First-principles data

formula	space group	case	functional	result
Mo	Im-3m	free-standing 1.18 nm thick (111) film, 13 atomic layers, with 5.8 Cl atoms/nm² adsorbed in an ordered layer on the top face	RPBE on rescaled r²SCAN geometries	density of states at the Fermi level (per atom of the conductor) 0.689 states/(eV atom)
intermetallic RuAl	Pm-3m	random substitution of aluminum by antimony, 50% of Al sites, equivalent to 25.0 per 100 total lattice sites	LDA on PBEsol geometries	density of states at the Fermi level 0.18 states/(eV atom)